* non-crystalline In-Zn oxide of metal composition In:Zn = 1:5, H atom (neighbours Zn at 1.68 Å (which has 3 O), In at 2.34 Å (4 O), In at 2.38 Å (5 O); nearest O at 2.61 and 2.89 Å) at an O vacancy holding two H (charge +2; as one H on metal and a hydroxyl; the missing O was bonded to 2 In and 2 Zn; nearest metals Zn at 1.8 Å, In at 2.4 Å, In at 2.4 Å, Zn at 2.8 Å and Zn at 3.6 Å): r²SCAN (remark: such values missed their lab check, which had only other elements; a learned potential made the glass) quadrupole coupling C_Q of ²H 0.046 MHz, field-gradient asymmetry η 0.32
* non-crystalline Ga-Zn oxide of metal composition Ga:Zn = 2:1, H atom (of a hydroxyl; nearest O at 0.980 and 1.80 Å; its O has Ga at 1.87 Å (which has 5 O), Ga at 1.98 Å (5 O)) at interstitial H (charge +1; as a hydroxyl; nearest metals Ga at 2.4 Å, Zn at 2.5 Å, Ga at 2.6 Å, Ga at 3.0 Å and Ga at 3.1 Å): r²SCAN (remark: such values missed their lab check, which had only other elements; a learned potential made the glass) quadrupole coupling C_Q of ²H 0.243 MHz, field-gradient asymmetry η 0.10